DFT results

formula  case  theory  remark  result
α-cristobalite SiO2(101) with 4.9 single silanols per nm²  band of the O-H stretch of OH bonded to Si (one mode per cell) at the reacting site before the step Hf-O-H* + ZrCl4 → Hf-O-ZrCl3* + HCl (earlier: HfCl4 binds at O-H and loses Cl as HCl, then H2O replaces the grafted group's Cl with OH, releasing HCl (three times)), 1.6 nm² cell  DFT (PBEsol)  not checked against measurements; rough, from few k-points  I_IR per cell (in-plane, x + y) 200 km/mol
Si(110) slab with H atoms on the remaining surface sites  band of the symmetric B-Cl stretch of Cl bonded to B (mixed with the motion of the slab's own bonds; Si-B stretch of B bonded to two Cl and Si; the lower in wavenumber of 2 such; one mode per cell) at the reacting site after the step BCl3(g) → BCl2* + Cl* (at two bonded surface atoms (bare Si and bare Si)), simulation cell of 1.3 nm²  rev-vdW-DF2  not checked against measurements; the product may have lower forms; less sure, as it couples to atoms that were held  integrated IR absorption intensity per cell, polarised along the surface normal 1.1 km/mol